Compound & Symmetry & Case & Method & Remark & Formation energy [eV] \\
\hline
rhombohedral Ti₃MoC₄ & R-3m, No. 166 & neutral Ti_Mo, 32-atom supercell, elemental reference states & r2SCAN & - & -2.15 \\
trigonal NbTi₂Si₂C₅ & P3m1, No. 156 & neutral V_C (next to 3 Nb and 1 Si), 30-atom supercell, elemental reference states & SevenNet-0 (machine-learned potential) & - & 0.99 \\
trigonal Li₂SrSe₂ & P-3m1, No. 164 & neutral Srᵢ, 30-atom supercell, elemental reference states & r2SCAN & - & 3.05 \\
tetragonal TaZn₂Ga₄ & I4/mmm, No. 139 & neutral Gaᵢ, 28-atom supercell, elemental reference states & HSE06 & doubtful: it includes the strain energy of another functional's geometry & 1.04 \\